Within r2SCAN, BSe in R-3m is found to have a magnetization M of 0.00 μB per atom.
Within r2SCAN, Li₃Ti₄O₉ (lithium titanium oxide) in Amm2 is found to have a magnetization M of 0.00 μB per atom.
Bi₁₁Sb (bismuth antimonide) in Cm was studied in r2SCAN+D4, where its magnetization M equals 0.00 μB per atom.
Ba₂BeH₆ (barium beryllium hydride) in C2 was studied in r2SCAN, where its magnetization M equals 0.00 μB per atom.
Li₂RuSi (lithium ruthenium silicide) in F-43m was studied in r2SCAN, where its magnetization M equals 0.00 μB per atom.
Within r2SCAN+U, cobalt(III) fluoride in C222₁ is found to have a magnetization M of 0.00 μB per atom.
Within r2SCAN+rVV10, Cs2TiAl2As4 in P42/mcm is found to have a magnetization M of 0.00 μB per atom.
Within r2SCAN, Ba₂Al₂ZrO₇ (barium aluminum zirconium oxide) in C2/c is found to have a magnetization M of 0.00 μB per atom.
zircon-type scandium orthovanadate in I4₁/amd was studied in r2SCAN+U, where its magnetization M equals 0.00 μB per atom.
Within r2SCANh, Li2BeSiO4 in I-4 is found to have a magnetization M of 0.00 μB per atom.
Within r2SCAN+rVV10, Ga(OH)3 in R3c is found to have a magnetization M of 0.00 μB per atom.
Cd₃SbI₃ in Amm2 was studied in r2SCAN+rVV10, where its magnetization M equals 0.00 μB per atom.
Sc₂ZrNi₄Si₄ (scandium zirconium nickel silicide) in Immm was studied in PBE, where its magnetization M equals 0.00 μB per atom.
Within r2SCAN0, sodium magnesium trifluoride in Pm-3m is found to have a magnetization M of 0.00 μB per atom.
Within PBE, MgThO3 in Pnma is found to have a magnetization M of 0.00 μB per atom.
NaMn₂AsS in I4₁md was studied in r2SCAN, where its magnetization M equals 0.00 μB per atom.
the Cs-Li-Bi compound CsLi₂Bi in Pmmn was studied in r2SCAN, where its magnetization M equals 0.00 μB per atom.
MnScF6 in P4/m was studied in r2SCAN+U, where its magnetization M equals 0.00 μB per atom.
Hf₃Pt₄Sb₄ (hafnium platinum antimonide) in I-42m was studied in r2SCAN, where its magnetization M equals 0.00 μB per atom.
Within r2SCAN, Cr₃CP in Cmcm is found to have a magnetization M of 0.00 μB per atom.
ScPdP (scandium palladium phosphide) in F-43m was studied in r2SCAN+rVV10, where its magnetization M equals 0.00 μB per atom.
Within PBEsol, L21 HfMnRh₂ is found to have a magnetization M of 1.18 μB per atom.
Within r2SCAN+rVV10, hafnium silicon selenide in P4/nmm is found to have a magnetization M of 0.00 μB per atom.
the Zr-Nb-Ir-Sn compound ZrNbIr₂Sn₂ in R3m was studied in r2SCAN, where its magnetization M equals 0.00 μB per atom.